Calculated properties

crystal & space group & system & functional & remark & result \\
\hline
an isolated pair of neutral Y and Bi atoms & - & lowest electronic state found, relative to the separate atoms & scalar-relativistic PBE0 & not checked against measurements & two-body interaction energy at 0.35 Å separation 10893.6 eV; two-body interaction energy at 0.4 Å separation 7509.6 eV; two-body interaction energy at 0.45 Å separation 5266.1 eV; two-body interaction energy at 0.5 Å separation 3776.2 eV; two-body interaction energy at 0.6 Å separation 2089.3 eV; two-body interaction energy at 0.7 Å separation 1233.9 eV \\
W & Im-3m & Al on W's site & r²SCAN & - & ΔV$_{rel}$, 216-site supercell -1.5 Å3; separation between the defect atom and its nearest W neighbour 2.77 Å; Bader net charge of the aluminum atom forming the defect 1.60 e \\
Σ5 (310)[001] symmetric tilt coincidence-site-lattice boundary in CsCl-type RuAl with W occupying the Al site & - & one solute atom per 0.84 nm² & RPBE & not checked against measurements & solute-induced change in the work of separation per solute atom in the Rice-Wang model, lowest-energy site on either fracture surface (negative = embrittling) -0.19 eV \\
C_Se in free-standing monolayer 1T-SnSe$_{2}$ & - & - & r²SCAN+rVV10+SOC & depends on the cell's size; the same atoms are lower as another defect; such values missed their lab check & trap level E$_{t}$ − E$_{v}$ (1−/0) 1.13 eV; trap depth E$_{c}$ − E$_{t}$ (1−/0) -0.05 eV; absolute (0/-1) transition level (vacuum level = 0) -5.17 eV \\
H penetration into Cu(110) & - & 1.8 H atoms/nm², from its most stable site up to 2.15 Å deep to that 2.15 to 4.3 Å deep, no tunneling & BEEF-vdW + harmonic transition-state theory on rescaled rev-vdW-DF2 geometries and vibrations & - & decadic logarithm of the 200 °C rate coefficient in s⁻¹ 8.5; decadic logarithm of the 300 °C rate coefficient in s⁻¹ 9.2; decadic logarithm of the 400 °C rate coefficient in s⁻¹ 9.8 \\
H at a (10-12)[1-210] STGB in hcp Ru & - & 1.46 solute atoms per nm² & r²SCAN & this method missed its lab check & strongest-binding-site segregation energy, relative to the most stable site in bulk Ru (negative if bound) -0.09 eV \\
clean Si$_{0.5}$Ge$_{0.5}$(001)-(2×1), coherently strained to the Si lattice constant (−2.0%) & - & reaction SiH3CH3(g) → SiH2CH3* + H* (dissociative adsorption; SiH2CH3 goes to the Si atom and H to the Ge atom) at the two atoms of one dimer (bare Si and bare Ge), 2.36 nm² cell & r²SCAN+rVV10 & one random arrangement of the alloy & zero-point energy correction to the activation energy from the adsorbed state -0.03 eV; ZPE correction to the transition state energy, referenced to the separated reactants -0.02 eV; change in zero-point energy on adsorption, before reaction 0.02 eV; ZPE correction to the reaction energy, separated reactants → product 0.03 eV \\
clean Ir(111) & - & O atom (in Cl3OW; bonded to W, and to Ir of the surface) of reacted WOCl4 (split into Cl3OW (on Ir) and Cl (on Ir)), coverage 0.98 per nm² & RPBE ΔSCF on r²SCAN+rVV10 geometries & not checked against measurements; other products may be lower & ΔBE(O 1s) vs. O bonded to W in WOCl$_{4}$(g) (adsorbate-free surface work function Φ added) -2.98 eV \\